First-principles data

PBEsol run on Sc8Ge4TeSe3 (R-3m) finished: mean atomic volume = 20.7 Å3/atom
r2SCAN run on intermetallic NbMnFe (Imma) finished: DOS within ~0.2 eV of EF = 1.206 states/eV per atom
MACE-MPA-0 (machine-learned potential) run on RbIn2TiCl6 (R3), -1.5% biaxial strain in the (0001) plane finished: mean atomic volume = 33.0 Å3/atom
PBEsol run on BiSbSe3 (Cc) finished: calculated Eg = 0.22 eV